{"compound": "InGa₄AsSb₄", "space_group": "Cm, #8", "system": "neutral arsenic-on-antimony antisite defect (site 3 of 4), 30-atom supercell", "method": "hybrid DFT (HSE06)", "calculated widest band gap in the vicinity of the Fermi level [eV]": 0.361, "calculated HOMO-LUMO energy gap ΔEHL [eV]": 0.361}